| formula | space group | case | functional | electronic density of states at the Fermi level N(E_F) [per eV per atom] |
|---|---|---|---|---|
| AlFe3Mn4 | Immm, #71 | - | r²SCAN | 0.531 |
| N12PdZr23 | Pmm2, #25 | no spin | r²SCAN | 0.487 |
| LaMg4Ir | P-62m | - | r²SCAN | 0.727 |